First-principles data

| Formula | System | Functional | Remark | Free-radical OH binding energy (positive for binding), total charge 0 unchanged [eV] | E_bind (> 0 for bound) with respect to free OH•, E_F at VBM(Si) [eV] | Binding energy (positive if bound) relative to a free OH radical, Fermi level at mid-gap of Si [eV] | ΔE_b (positive if bound) vs. free •OH, E_F = E_c of Si [eV] |
|---|---|---|---|---|---|---|---|
| dangling bond on a Si atom bonded to three Si, with added OH, near the interface of HfSiO₄ on Si(001) | 0.7 Å into the silicon from its upper (001) interface with HfSiO₄ (interface 1) | DFT-r2SCAN | one site in one model; the site was built around H, so may be tight; a lower structure may be missing; its depth differs with its charge; not checked against measurements | 4.58 | 4.58 | 4.58 | 4.49 |